Simulation summary

[LC-ωPBE-D3(BJ)/SMD//B3LYP-D4] the aqueous cleavage of the Si-O bond of Si(OH)3-OGa(OH)2(H2O) (a cluster model of a silicate of Ga) by H3PO4, 3 further explicit waters, etchant at 1 mol/L, an alternative to the lowest path found, associative path (remark: this method missed its lab check; the metal has fewer neighbors than in many solids, so may react far more easily than its film; the metal may hold too few waters; forms with a further bridge, which can be much lower, were left out): ΔG‡ at 25 °C (maximum rise in G from the reactants or any prior minimum) = 57.8 kJ/mol
[optB88-vdW//rev-vdW-DF2] breakdown of Al(CH₃)₃F already adsorbed on Al/Ir-terminated IrAl(110) into Al(CH₃)₂F* and CH₃* (remark: this method puts whole depositions too far uphill): reaction energy E_rxn, non-interacting separate adsorbates = -0.55 eV
[HSE06 ΔSCF on r2SCAN+rVV10 geometries] pristine AlN(101̄0), surface Al atom (bonded to 3 N, and to F of the adsorbate; 0.1 Å above the adsorbate-free surface's top heavy atom; Al-N 1.88 to 1.92 Å, Al-adsorbate F 1.68 Å; one of 2 alike) beside reacted SF6 (split into F3S (on N) and 3 × F (on Al)), areal coverage of 1.08 per square nanometer (remark: its lab check passed, but had no case like this; its calibration, in a metal, may not carry over; other products may be lower): BE(Al 2p3/2) relative to E_vac of the surface prior to adsorption (single-line experimental calibration) = 78.29 eV
[r2SCAN meta-GGA] amorphous In-Ga oxide (In:Ga = 1:1), O atom (neighbours Ga at 1.83 Å (which has 4 O), Ga at 1.87 Å (4 O), In at 2.09 Å (5 O)), defect-free, quenched sample 3 (remark: not checked against measurements; a learned potential made the glass): initial-state ΔBE(O 1s) vs. the O mean in the defect-free film = 0.20 eV
[PBEsol ΔSCF on r2SCAN+rVV10 geometries] H-terminated Si(100)-(2×1) (one H per dimer atom), O atom (in C3CoNO4; bonded to C; one of 3 alike) of reacted Co(CO)3(NO) (inserted into a surface Si-Si bond), areal coverage of 0.85 per square nanometer (remark: its lab check passed, but had no case like this; other products may be lower; less sure, as electrons probably drifted into a level that the hole pulls down): BE(O 1s) relative to E_vac of the surface prior to adsorption (single-line experimental calibration) = 537.95 eV
[r2SCAN+rVV10 with HSE06 band edges] 2H-MoS2 (space group P63/mmc), interstitial B (remark: a lower state may be missing; a charge may not be stable): transition level ε(3+/2+) measured from the VBM = 0.12 eV, transition level ε(3+/2+) measured down from the CBM = 1.36 eV, transition level ε(2+/+) measured from the VBM = 0.13 eV, transition level ε(2+/+) measured down from the CBM = 1.35 eV, transition level ε(−/2−) measured from the VBM = 1.43 eV, transition level ε(−/2−) measured down from the CBM = 0.05 eV
[B2GP-PLYP-D3(BJ)//ωB97X-D3(BJ)] gas-phase bond fission of GeFBr yielding GeF + Br (remark: not checked against measurements): bond dissociation energy D_0 = 3.60 eV
[DD-PBE0] O interstitial in amorphous Ga-Zn-O (Ga:Zn = 1:1), at a site where it rests at charge 0 as a peroxide ion, with O bonded to Ga at 1.94 Å, Zn at 2.05 Å, Zn at 2.06 Å, and O bonded to Zn at 1.95 Å, Zn at 2.33 Å, Zn at 2.41 Å (remark: a learned potential made the glass; not checked against measurements, and a related check on crystals missed; a single hole may be bound too weakly; one site in one model): transition level ε(0/−) measured down from the CBM = 1.60 eV, transition level ε(−/2−) measured down from the CBM = 2.11 eV, transition level ε(0/−) measured from the VBM = 2.22 eV, transition level ε(−/2−) measured from the VBM = 1.71 eV
[r2SCAN+rVV10] β-Si3N4(0001) with 6.0 OH and 6.0 NH per nm², reaction Ru(tmm)(CO)3 → Ru(tmm)(CO)2* + CO (Ru(tmm)(CO)3 = tricarbonyl(trimethylenemethane)ruthenium), 1.50 nm² cell (remark: the slab has a lower form): Ru–O separation at the saddle point for the bond that forms = 2.63 angstrom, Ru–C separation at the saddle point for the bond that breaks = 2.67 angstrom, TS imaginary frequency (lower bound) = 106 1/cm
[LAK + defect scattering theory] Al (aluminum) (space group No. 225), substitutional Os dopant: residual resistivity increase per at.% of defects, dilute limit = 6.69 μΩ cm per at.%
[rev-vdW-DF2] layer of Mo adatoms on the Mo(321) surface, surface cell area 1.11 nm²: work function of the adsorbate-covered surface at 0.9 per nm² = 4.35 eV, adsorbate Bader charge, averaged over the adlayer, at 0.9 adsorbates/nm² = -0.13 e, work function of the adsorbate-covered surface at 5.4 per nm² = 4.43 eV, adsorbate Bader charge, averaged over the adlayer, at 5.4 adsorbates/nm² = -0.13 e, work function of the adsorbate-covered surface at 10.8 per nm² = 4.45 eV, adsorbate Bader charge, averaged over the adlayer, at 10.8 adsorbates/nm² = -0.08 e
[ωB97M-V/SMD//B3LYP-D4] aqueous oxidation of the Si-H bond of Si-H on the dimer of a nine-atom cage cut from Si(100) and capped with H (a cluster model of silicon) by peracetic acid, one-step oxidation pathway at c_etchant = 1 M, model with 3 additional explicit H₂O (remark: this method missed its lab check): electronic energy of the reactant complex relative to the isolated reactants = -31.6 kJ/mol, electronic energy of the post-reaction complex with respect to the separated reactants = -453.3 kJ/mol
[r2SCAN-D4/SMD//B3LYP-D4] the aqueous cleavage of the Ti-N bond of TiF3-NH2 (a cluster model of the oxidised surface of a nitride of Ti) by HF with H3O⁺, 3 further explicit waters, etchant at 1 mol/L, its parts already together, a path on which the metal first binds the new group (remark: this method missed its lab check; the change with temperature is unreliable; the metal has fewer neighbors than in many solids, so may react far more easily than its film; the metal may hold too few waters; ωB97M-V's barriers on metals are below measured ones): log10 of the Eyring rate constant per bond (s⁻¹) at 80 °C and 1 M preassociated etchant = 4.0
[r2SCAN ΔSCF on r2SCAN+rVV10 geometries] dried a-SiO₂ with strained, exposed Si atoms and 1.4 free OH groups per nm² (remark: its lab check passed, but had no case like this; one small patch, and a learned potential made the glass; the surface is metastable, as it has a lower form): Si 2p3/2 binding energy (interior line, about 5 Å deep, referenced to the vacuum level, calibrated to one measured line) = 108.81 eV, O 1s binding energy (interior line, about 5 Å deep, referenced to the vacuum level, calibrated to one measured line) = 538.17 eV
[r2SCAN meta-GGA] 4H-SiC (P63mc) doped with indium to 3.0×10²¹ cm⁻³ (6.25% of the silicon sites), neutral dopant in a periodic supercell, hexagonal site with 4 C neighbors, undoped r2SCAN lattice parameters, 3m site symmetry, without SOC (remark: not checked against measurements; another form is close in energy, and other methods may prefer it; its carriers are neither clearly free nor bound): total magnetic moment per dopant = 0.54 Bohr magnetons, In local moment = 0.06 Bohr magnetons, local magnetic moment on the neighbors of In = 0.27 Bohr magnetons
[harmonic transition-state theory on r2SCAN+rVV10//rev-vdW-DF2] surface step CH₃NC(CH₃)NCH₂O* + O* → CH₃NC(CH₃)NCHO* + OH* on the (111) face of copper (remark: the same calculation in rev-vdW-DF2 missed its lab check on barriers): log10 of the forward rate coefficient in s⁻¹ per surface site at 200 °C, for unit coverages of the reactants = 4.0, log10 of the forward rate coefficient in s⁻¹ per surface site at 300 °C, for unit coverages of the reactants = 5.6, log10 of the forward rate coefficient in s⁻¹ per surface site at 400 °C, for unit coverages of the reactants = 6.7, common logarithm of the rate constant of the back reaction in s⁻¹ per site, at 300 °C and unit coverages = -2.7
[r2SCAN meta-GGA] TaC(001)/monoclinic HfO₂(001)/TaC(001), Hf atom (bonded to 7 O at 2.06 to 2.37 Å; 5.5 Å into the monoclinic HfO2(001) from the electrode's outer plane) in a stack (remark: one small model of the interface): topological (Bader) charge of Hf in the ground state = 2.71 e
[ωB97M-V//r2SCAN+rVV10 with a CCSD(T) cluster correction] Si(001)-(2×1):H surface, apart from the reacting sites, reaction C2H4(g) → C2H4* (addition to dangling bonds; one C atom bonds to each site) at the two atoms of one dimer (bare Ge and bare Ge), 2.36 nm² surface cell (remark: r2SCAN+rVV10 missed its lab check on barriers): ΔE‡ (from the adsorbed state) = 0.44 eV, saddle-point energy relative to the separated reactants = -0.19 eV, activation energy for the back reaction = 1.39 eV
[HISS] a Si dangling bond (backed by three O) near the interface of SiO2 on Si(001) (model 3), 3.6 Å into the amorphous SiO2 from interface 2, total charge 0, reaction: Si• + NH3 → Si-NH2 + H (remark: one path at one site in one model; the bonds that change differ from those named; the products have a lower arrangement; not checked against measurements): barrier height for the reverse reaction = 0.57 eV
[PBEsol ΔSCF on r2SCAN+rVV10 geometries] hydroxylated wurtzite ZnO(0001), with 5.6 bridging OH per nm², C atom (in C2H5S; bonded to 2 H, C and S) of reacted EtSH (split into C2H5S (on Zn) and H (on O)), coverage 0.92 per nm² (remark: its lab check passed, but had no case like this; the slab has an unscreened polarization field; the slab's own field lowers the top's lines by roughly 0.2 eV against the substrate's; other products may be lower): BE(C 1s) relative to E_vac of the surface prior to adsorption (single-line experimental calibration) = 288.87 eV
[ωB97M-V//ωB97X-D3(BJ)] gas-phase reaction C₃F₃⁻ → CFCCF + F⁻, parent molecule: trifluoropropargyl radical (remark: not checked against measurements; a ground state's spin is unsure): energy change on dissociation at 0 K = 3.44 eV
[r2SCAN meta-GGA] monoclinic hafnia, Se replacing O, O site with Hf coordination number 3 and average bond distance 2.08 Å, supercell moment 1 μB for charge +1, 0 μB for charge 0 (remark: it has rearranged away from the named sites; one charge is never the lowest (negative U); such values missed their lab check): Franck–Condon energy EFC in final charge state +1, from the ground-state geometry of initial charge state 0 = 0.89 eV, SHR in charge state +1, from the geometry of charge state 0 = 28, effective phonon frequency ħΩ for charge state +1 in the +1/0 configuration coordinate diagram = 25 meV, Franck–Condon energy EFC in final charge state 0, from the ground-state geometry of initial charge state +1 = 1.10 eV, SHR in charge state 0, from the geometry of charge state +1 = 33, effective phonon frequency ħΩ for charge state 0 in the +1/0 configuration coordinate diagram = 28 meV
[r2SCAN+rVV10] pristine TiN(100), inhibitor layer of hexamethyldisilazane (bound by SiMe3(NHSiMe3) → Si2C6H18N* + ½ H2), 1.78 nm² supercell (remark: this method missed its lab check on layers' densities and losses; its electronic state is in doubt): reaction energy per newly adsorbed molecule as the surface density rises from 0 to 0.6 molecules/nm² = -1.01 eV, reaction energy per newly adsorbed molecule as the surface density rises from 0.6 to 1.1 molecules/nm² = -1.23 eV, reaction energy per newly adsorbed molecule as the surface density rises from 1.1 to 1.7 molecules/nm² = -1.33 eV, reaction energy per newly adsorbed molecule as the surface density rises from 1.7 to 2.2 molecules/nm² = 1.48 eV
[r2SCAN-D4//ωB97X-D3(BJ)] gas-phase bond fission of AlF₃(CO) yielding AlF₂(CO) + F (remark: not checked against measurements): bond dissociation energy D_0 = 6.55 eV
[LAK on r2SCAN+rVV10 geometries] 2H-WSe2 (P63/mmc) with Ta on 2% of the W sites (3.2×10²⁰ cm⁻³), bulk layered crystal, periodic array of neutral dopants, at the undoped r2SCAN+rVV10 lattice, no spin-orbit coupling (remark: not checked against measurements): energy of the conduction valley at 0.25 of the way from K to H relative to the band edge (undoped host) = 0.260 eV, change on doping in the energy of the conduction valley at 0.25 of the way from K to H relative to the band edge = -0.002 eV, depth of the valence valley at K below the valence band edge (undoped host) = 0.223 eV, change on doping in the depth of the valence valley at K below the valence band edge = -0.019 eV
[RPBE] D022 Al₃Hf, Strukturbericht D0_22: lattice parameter a = 3.9738 angstrom, lattice parameter c = 8.9656 angstrom; vs expt.: a = 3.893, c = 8.925 Å (D022)
[ωB97M-V//ωB97X-D3(BJ)] gaseous InHBr, name: bromohydridoindium: cation relaxation energy (E_relaxed − E_neutral geometry) = -1.08 eV, anion relaxation energy (E_relaxed − E_neutral geometry) = -0.49 eV
[transition-state theory on HSE06-D3(BJ)//r2SCAN+rVV10] amorphous TiO₂ with 4.1 OH/nm², reaction [C2H5O]* + Ru(EtCp)2 → EtCp* + [C2H5O]Ru(EtCp) (Ru(EtCp)2 = bis(ethylcyclopentadienyl)ruthenium) at a full inhibitor layer of ethanol (bound by EtOH + OH* → C2H5O* + H2O; 4.1 per nm²), cell footprint 1.46 nm², gas pressure set to 10 Pa (remark: not checked against measurements; no saddle was found; one patch of a glass that a learned potential made; the products lie above the transition state; with estimated vibrations): log10 of the net rate per site in s⁻¹ at 150 °C, ignoring competing reactions = -27.7, log10 of the net rate per site in s⁻¹ at 250 °C, ignoring competing reactions = -21.7, log10 of the net rate per site in s⁻¹ at 350 °C, ignoring competing reactions = -17.7
[r2SCAN on PBEsol geometries] Al3Zr (space group I4/mmm), randomly placed Zr atoms on Al sites, D023 structure, 5.8 per 100 lattice sites, or 8% of the Al sites: approx. Zr share of PDOS(EF) = 84 %, approx. Al share of PDOS(EF) = 16 %
[r2SCAN-D4//PBE0-D3(BJ)] gas-phase reaction Rh(Me-amd)(CO)2 + H2 → RhH(CO)2 + HMe-amd, Me-amd: N,N'-dimethylacetamidinato (remark: not checked against measurements; the saddle lies below the separated products; a lower saddle may have been missed; oxidative addition wasn't searched): single-step enthalpy of the transition state relative to separated reactants at 298 K = 68.8 kJ/mol
[r2SCAN+rVV10//rev-vdW-DF2] COOH(ads) → CO₂(ads) + H(ads) on ε-TaN(101̄1) (N termination) (remark: not checked against measurements): reaction energy E_rxn, non-interacting separate adsorbates = -1.20 eV
[r2SCAN meta-GGA] bare W(100), one impact of a neutral 15 eV He atom, incident along the normal, on a line that passes 0.55 Å from W at the top and 1.49 Å from W 1.5 Å below the top, slab at 0 K, at the moment of the greatest force on the projectile (remark: not checked against measurements; one trajectory, not a mean): relative potential energy (reference: substrate at rest, projectile far from the surface) = 11.92 eV